Computed values

We ran SevenNet-l3i5 (machine-learned potential) on CuAgBr2 [R3m, rhombohedral] and found that its second-order elastic constant C44 is 3.74 GPa, its ν_VRH is 0.416, its speed of sound (longitudinal, polycrystalline) is 2.762 km/s, its transverse acoustic velocity vT in polycrystalline form is 1.049 km/s and its Debye temperature from elastic constants is 117.9 K.
We ran PET-MAD-S 1.6+D3(BJ) (machine-learned potential) on InGa3S4 [P3m1, trigonal] and found that its second-order elastic constant C44 is 10.85 GPa and its ν_VRH is 0.261.
We ran MACE-MPA-0 (machine-learned potential) on TiAl3O6 [R3, rhombohedral] and found that its second-order elastic constant C44 is 99.48 GPa.
When TiO2 (titania) [P42/mnm, tetragonal] (on the lattice of SnO2) is calculated with rigid-ion Morse (force field), the second-order elastic constant C44 is 54.84 GPa, the ν_VRH is 0.246, the speed of sound (longitudinal, polycrystalline) is 7.296 km/s, the transverse acoustic velocity vT in polycrystalline form is 4.237 km/s and the Debye temperature from elastic constants is 612.0 K. Experiment gives unstrained TiO2 (phase not stated) a longitudinal speed of sound of 9.26 km/s (298 K). Experiment gives unstrained TiO2 (rutile, P42/mnm) a Poisson's ratio of 0.29 (isotropic polycrystalline average), a transverse speed of sound of 5.14 km/s (polycrystal, Hill average from single-crystal data) and a Debye temperature of 784.4 K (298 K, from elastic constants, Hill average of single-crystal elastic constants, ultrasonic pulse).
When WMoGe2Si2 [P4mm, tetragonal] is calculated with PET-MAD-S 1.6 (machine-learned potential), the second-order elastic constant C44 is 161.3 GPa, the ν_VRH is 0.168, the speed of sound (longitudinal, polycrystalline) is 6.444 km/s, the transverse acoustic velocity vT in polycrystalline form is 4.072 km/s and the Debye temperature from elastic constants is 551.5 K.
We ran GGA-PBEsol on InGa2Sb3 [I-4m2] (remark: doubtful) and found that its second-order elastic constant C44 is 32.23 GPa, its ν_VRH is 0.283, its Vickers hardness predicted by an empirical model is 3.706 GPa, its speed of sound (longitudinal, polycrystalline) is 3.800 km/s, its transverse acoustic velocity vT in polycrystalline form is 2.091 km/s and its Debye temperature from elastic constants is 222.0 K.
We ran SevenNet-l3i5+D3(BJ) (machine-learned potential) on Pb2SnTiO6 [P4mm, tetragonal] and found that its second-order elastic constant C44 is 49.67 GPa, its ν_VRH is 0.286, its speed of sound (longitudinal, polycrystalline) is 4.778 km/s, its transverse acoustic velocity vT in polycrystalline form is 2.615 km/s and its Debye temperature from elastic constants is 365.5 K.
We ran vdW-DF on Cs [Im-3m] and found that its second-order elastic constant C44 is 4.66 GPa and its ν_VRH is 0.351. In experiments on it, the C44 is 1.48 GPa (bcc, single crystal, 78 K) and the Poisson's ratio is 0.295.
We ran GGA-PBEsol on Hg3S2Te [P3m1, trigonal] (on the lattice of Cd3S2Te) and found that its second-order elastic constant C44 is 9.47 GPa, its ν_VRH is 0.402, its speed of sound (longitudinal, polycrystalline) is 3.051 km/s, its transverse acoustic velocity vT in polycrystalline form is 1.237 km/s and its Debye temperature from elastic constants is 137.8 K.
When Pb2MgSeTe2 [P3m1, trigonal] (at 3 GPa) is calculated with DFT-LDA, the second-order elastic constant C44 is 47.51 GPa, the ν_VRH is 0.307, the speed of sound (longitudinal, polycrystalline) is 3.623 km/s, the transverse acoustic velocity vT in polycrystalline form is 1.913 km/s and the Debye temperature from elastic constants is 212.3 K.
We ran PET-MAD-S 1.6 (machine-learned potential) on InAl2Sb3 [P3m1] and found that its second-order elastic constant C44 is 20.48 GPa.
When LuMgAlC2 [P-4m2] is calculated with PET-OMAD-S (machine-learned potential), the second-order elastic constant C44 is 70.49 GPa, the ν_VRH is 0.199, the speed of sound (longitudinal, polycrystalline) is 6.414 km/s, the transverse acoustic velocity vT in polycrystalline form is 3.932 km/s and the Debye temperature from elastic constants is 526.7 K.
When TiMoN2 [P-6, hexagonal] is calculated with PET-OMat-S (machine-learned potential), the second-order elastic constant C44 is 138.0 GPa, the ν_VRH is 0.285, the speed of sound (longitudinal, polycrystalline) is 8.268 km/s, the transverse acoustic velocity vT in polycrystalline form is 4.535 km/s and the Debye temperature from elastic constants is 685.8 K.
When Cd4Te3Se [R3m] is calculated with PET-OMat-S (machine-learned potential), the second-order elastic constant C44 is 13.43 GPa, the ν_VRH is 0.336, the speed of sound (longitudinal, polycrystalline) is 2.897 km/s, the transverse acoustic velocity vT in polycrystalline form is 1.438 km/s and the Debye temperature from elastic constants is 158.4 K.
When ZrGe (zirconium monogermanide) [Fm-3m, cubic] is calculated with optB86b-vdW, the second-order elastic constant C44 is 23.62 GPa, the ν_VRH is 0.314, the speed of sound (longitudinal, polycrystalline) is 5.188 km/s, the transverse acoustic velocity vT in polycrystalline form is 2.703 km/s and the Debye temperature from elastic constants is 329.7 K.
When ScBi2AlO6 [R3, rhombohedral] is calculated with MACE-MPA-0 (machine-learned potential) (remark: doubtful: it relaxed to a cell whose proportions differ from the given one's by over 8%), the second-order elastic constant C44 is 4.93 GPa and the ν_VRH is 0.223.
We ran PET-MAD-S 1.6 (machine-learned potential) on Au6CdZrSe6 [R3, rhombohedral] and found that its second-order elastic constant C44 is 18.90 GPa, its ν_VRH is 0.290, its speed of sound (longitudinal, polycrystalline) is 2.415 km/s, its transverse acoustic velocity vT in polycrystalline form is 1.314 km/s and its Debye temperature from elastic constants is 148.5 K.
We ran SevenNet-0 (machine-learned potential) on La2MnTi3O10 [I-4m2, tetragonal] and found that its second-order elastic constant C44 is 52.29 GPa, its ν_VRH is 0.311, its speed of sound (longitudinal, polycrystalline) is 6.366 km/s, its transverse acoustic velocity vT in polycrystalline form is 3.337 km/s and its Debye temperature from elastic constants is 473.3 K.
When TaTiSi2 [R-3m, rhombohedral] is calculated with MACE-MPA-0 (machine-learned potential), the second-order elastic constant C44 is 127.2 GPa, the ν_VRH is 0.248, the speed of sound (longitudinal, polycrystalline) is 5.580 km/s, the transverse acoustic velocity vT in polycrystalline form is 3.230 km/s and the Debye temperature from elastic constants is 420.8 K.
When Ga2PAs [P3m1] is calculated with GFN1-xTB (tight binding), the second-order elastic constant C44 is 29.85 GPa, the ν_VRH is 0.272, the Vickers hardness predicted by an empirical model is 5.092 GPa, the speed of sound (longitudinal, polycrystalline) is 4.956 km/s, the transverse acoustic velocity vT in polycrystalline form is 2.772 km/s and the Debye temperature from elastic constants is 322.1 K.
We ran MACE-MPA-0 (machine-learned potential) on TaSi4C5 [P3m1, trigonal] and found that its second-order elastic constant C44 is 85.68 GPa.
When Ba2ScTaO6 [P4/mmm, tetragonal] is calculated with SevenNet-l3i5 (machine-learned potential), the second-order elastic constant C44 is 82.81 GPa, the ν_VRH is 0.241, the speed of sound (longitudinal, polycrystalline) is 6.137 km/s, the transverse acoustic velocity vT in polycrystalline form is 3.583 km/s and the Debye temperature from elastic constants is 485.6 K.
We ran PET-OMat-S (machine-learned potential) on PdNi3 [P4/mmm, tetragonal] and found that its second-order elastic constant C44 is 114.1 GPa, its ν_VRH is 0.324, its speed of sound (longitudinal, polycrystalline) is 5.475 km/s, its transverse acoustic velocity vT in polycrystalline form is 2.793 km/s and its Debye temperature from elastic constants is 407.1 K.
We ran SevenNet-0 (machine-learned potential) on Bi2RuCoO6 [P4/mmm, tetragonal] and found that its second-order elastic constant C44 is 7.24 GPa.
We ran PET-OMAD-S (machine-learned potential) on TaMoN [P3m1, trigonal] and found that its second-order elastic constant C44 is 104.7 GPa, its ν_VRH is 0.335, its speed of sound (longitudinal, polycrystalline) is 5.671 km/s, its transverse acoustic velocity vT in polycrystalline form is 2.823 km/s and its Debye temperature from elastic constants is 405.9 K.
When InGaSb2 [P3m1] is calculated with DFT-LDA (remark: doubtful), the second-order elastic constant C44 is 20.91 GPa, the ν_VRH is 0.287, the Vickers hardness predicted by an empirical model is 3.728 GPa, the speed of sound (longitudinal, polycrystalline) is 3.802 km/s, the transverse acoustic velocity vT in polycrystalline form is 2.077 km/s and the Debye temperature from elastic constants is 219.4 K.
We ran PET-OMat-S (machine-learned potential) on InBSb2 [R3m] and found that its second-order elastic constant C44 is 18.70 GPa, its ν_VRH is 0.346, its Vickers hardness predicted by an empirical model is 2.364 GPa, its speed of sound (longitudinal, polycrystalline) is 3.358 km/s, its transverse acoustic velocity vT in polycrystalline form is 1.629 km/s and its Debye temperature from elastic constants is 184.0 K.
We ran MACE-MPA-0 (machine-learned potential) on MgAl2TiO6 [P4/mmm, tetragonal] and found that its second-order elastic constant C44 is 106.8 GPa, its ν_VRH is 0.252, its speed of sound (longitudinal, polycrystalline) is 9.436 km/s, its transverse acoustic velocity vT in polycrystalline form is 5.434 km/s and its Debye temperature from elastic constants is 846.6 K.
When PbSnS2 [P4/mmm] (on the lattice of PbSnSe2) is calculated with GGA-PBE, the second-order elastic constant C44 is 20.77 GPa, the ν_VRH is 0.203, the speed of sound (longitudinal, polycrystalline) is 3.440 km/s, the transverse acoustic velocity vT in polycrystalline form is 2.099 km/s and the Debye temperature from elastic constants is 225.1 K.
We ran PET-OMat-S (machine-learned potential) on In2NS [R-3m, rhombohedral] and found that its second-order elastic constant C44 is 40.84 GPa, its ν_VRH is 0.295, its speed of sound (longitudinal, polycrystalline) is 4.708 km/s, its transverse acoustic velocity vT in polycrystalline form is 2.540 km/s and its Debye temperature from elastic constants is 325.2 K.
When ScNbB4 [P6/mmm, hexagonal] is calculated with PET-OMAD-S (machine-learned potential), the second-order elastic constant C44 is 215.6 GPa, the ν_VRH is 0.140, the speed of sound (longitudinal, polycrystalline) is 9.519 km/s, the transverse acoustic velocity vT in polycrystalline form is 6.158 km/s and the Debye temperature from elastic constants is 955.0 K.
When CdZnSiGeO6 [R3, rhombohedral] is calculated with MACE-MPA-0 (machine-learned potential), the second-order elastic constant C44 is 23.77 GPa, the ν_VRH is 0.289, the speed of sound (longitudinal, polycrystalline) is 5.522 km/s, the transverse acoustic velocity vT in polycrystalline form is 3.007 km/s and the Debye temperature from elastic constants is 444.1 K.